DFT results

r²SCAN gives CuLuSSe2Sr (Cmcm) a modulus of the lutetium nuclear quadrupole coupling e²Qq/h of 125 MHz, a max. NQR freq. (Lu) of 25.3 MHz, an EFG tensor eigenvalue V_zz for Cu of -0.174 ×10²¹ V/m², an asymmetry parameter η of the Cu EFG tensor of 0.64, a modulus of the copper nuclear quadrupole coupling e²Qq/h of 0.926 MHz and a max. NQR freq. (Cu) of 0.493 MHz.
r2SCAN+rVV10 predicts that AsF4Na (P21/c) has a modulus of the arsenic nuclear quadrupole coupling e²Qq/h of 170 MHz and a max. NQR freq. (As) of 86.3 MHz.
r²SCAN predicts that In2LaZn2 (I4/mmm) has a modulus of the zinc nuclear quadrupole coupling e²Qq/h of 4.82 MHz, a max. NQR freq. (Zn) of 1.44 MHz, an EFG tensor eigenvalue V_zz for In of -11.1 ×10²¹ V/m², an asymmetry parameter η of the In EFG tensor of 0.00, a modulus of the indium nuclear quadrupole coupling e²Qq/h of 207 MHz and a max. NQR freq. (In) of 34.4 MHz.
r²SCAN predicts that Ba5Ge2In (I4/mcm) has a modulus of the germanium nuclear quadrupole coupling e²Qq/h of 47.6 MHz and a max. NQR freq. (Ge) of 7.93 MHz.
r²SCAN predicts that Al2MgZn2 (I4/mmm) has a modulus of the zinc nuclear quadrupole coupling e²Qq/h of 18.3 MHz, a max. NQR freq. (Zn) of 5.49 MHz and an EFG tensor eigenvalue V_zz for Al of 0.03 ×10²¹ V/m².
r2SCAN+rVV10 predicts that GaI4NaRb2 (P2/m) has a modulus of the gallium nuclear quadrupole coupling e²Qq/h of 1.90 MHz and a max. NQR freq. (Ga) of 0.952 MHz.
r²SCAN gives Ge4La2MnNi (Amm2) a modulus of the nickel nuclear quadrupole coupling e²Qq/h of 5.32 MHz and a max. NQR freq. (Ni) of 2.91 MHz.
r2SCAN+U predicts that Mn2NiO6 (P-31m) has a modulus of the manganese nuclear quadrupole coupling e²Qq/h of 13.6 MHz, a max. NQR freq. (Mn) of 4.07 MHz, an EFG tensor eigenvalue V_zz for O of -2.56 ×10²¹ V/m², an asymmetry parameter η of the O EFG tensor of 0.59, a modulus of the oxygen nuclear quadrupole coupling e²Qq/h of 1.58 MHz and a max. NQR freq. (O) of 0.448 MHz.
r2SCAN+rVV10 gives SiSeS (C2/m) a modulus of the sulfur nuclear quadrupole coupling e²Qq/h of 21.2 MHz and a max. NQR freq. (S) of 11.3 MHz.
r2SCAN+U predicts that Cu2GaGdO7Sr2 (Ima2) has a modulus of the gadolinium nuclear quadrupole coupling e²Qq/h of 212 MHz, a max. NQR freq. (Gd) of 107 MHz, an EFG tensor eigenvalue V_zz for Cu of -10.3 ×10²¹ V/m², an asymmetry parameter η of the Cu EFG tensor of 0.05, a modulus of the copper nuclear quadrupole coupling e²Qq/h of 55.0 MHz and a max. NQR freq. (Cu) of 27.5 MHz.
r²SCAN gives BaHLuO2 (P3221) a modulus of the lutetium nuclear quadrupole coupling e²Qq/h of 1693 MHz, a max. NQR freq. (Lu) of 356 MHz, an EFG tensor eigenvalue V_zz for O of -2.18 ×10²¹ V/m², an asymmetry parameter η of the O EFG tensor of 0.74, a modulus of the oxygen nuclear quadrupole coupling e²Qq/h of 1.35 MHz and a max. NQR freq. (O) of 0.372 MHz.
r²SCAN gives BaCu2Zn2 (C2/c) a modulus of the copper nuclear quadrupole coupling e²Qq/h of 27.4 MHz, a max. NQR freq. (Cu) of 14.7 MHz, an EFG tensor eigenvalue V_zz for Zn of 7.74 ×10²¹ V/m², an asymmetry parameter η of the Zn EFG tensor of 0.74, a modulus of the zinc nuclear quadrupole coupling e²Qq/h of 22.8 MHz and a max. NQR freq. (Zn) of 6.31 MHz.
r2SCAN+rVV10 predicts that KHgI3·H2O (Pna21) has a modulus of the oxygen nuclear quadrupole coupling e²Qq/h of 9.30 MHz and a max. NQR freq. (O) of 2.54 MHz.
r2SCAN+rVV10 gives MnAuInTe3 (Cmcm) a modulus of the indium nuclear quadrupole coupling e²Qq/h of 306 MHz and a max. NQR freq. (In) of 50.9 MHz.
r2SCAN+rVV10 predicts that AsNa2SbTe4 (P2/m) has a modulus of the arsenic nuclear quadrupole coupling e²Qq/h of 8.68 MHz and a max. NQR freq. (As) of 4.40 MHz.
r²SCAN gives SrScCmO4 (Cmc21) a modulus of the scandium nuclear quadrupole coupling e²Qq/h of 19.6 MHz and a max. NQR freq. (Sc) of 4.02 MHz.
r2SCAN+U gives O6ScSr2W (R-3) a modulus of the scandium nuclear quadrupole coupling e²Qq/h of 3.08 MHz, a max. NQR freq. (Sc) of 0.659 MHz, an EFG tensor eigenvalue V_zz for W of -26.1 ×10²¹ V/m², an asymmetry parameter η of the W EFG tensor of 0.01, an EFG tensor eigenvalue V_zz for O of 1.83 ×10²¹ V/m² and an asymmetry parameter η of the O EFG tensor of 0.55.
r²SCAN predicts that Ag2Ba2F2SSe (P4mm) has a modulus of the sulfur nuclear quadrupole coupling e²Qq/h of 2.66 MHz, a max. NQR freq. (S) of 1.33 MHz, an EFG tensor eigenvalue V_zz for F of 0.57 ×10²¹ V/m² and an asymmetry parameter η of the F EFG tensor of 0.28.
r²SCAN gives PdPtZn (I4mm) a modulus of the zinc nuclear quadrupole coupling e²Qq/h of 4.44 MHz and a max. NQR freq. (Zn) of 1.33 MHz.
r2SCAN+rVV10 predicts that NiSr2Zn (R3m) has a modulus of the zinc nuclear quadrupole coupling e²Qq/h of 18.6 MHz and a max. NQR freq. (Zn) of 5.58 MHz.
r²SCAN predicts that Ca2Na2O10Ta3 (I4/mmm) has a modulus of the calcium nuclear quadrupole coupling e²Qq/h of 0.560 MHz and a max. NQR freq. (Ca) of 0.120 MHz.
r²SCAN gives Ta2MnAl3 (P63/mmc) a modulus of the manganese nuclear quadrupole coupling e²Qq/h of 11.3 MHz, a max. NQR freq. (Mn) of 3.30 MHz, an EFG tensor eigenvalue V_zz for Al of -1.29 ×10²¹ V/m², an asymmetry parameter η of the Al EFG tensor of 0.57, a modulus of the aluminum nuclear quadrupole coupling e²Qq/h of 4.59 MHz and a max. NQR freq. (Al) of 1.30 MHz.
r²SCAN predicts that CaCsO9P3 (Pnma) has a modulus of the calcium nuclear quadrupole coupling e²Qq/h of 0.362 MHz and a max. NQR freq. (Ca) of 0.077 MHz.
r2SCAN+U predicts that MnSc2NpO8 (Cmmm) has a modulus of the scandium nuclear quadrupole coupling e²Qq/h of 13.6 MHz and a max. NQR freq. (Sc) of 2.75 MHz.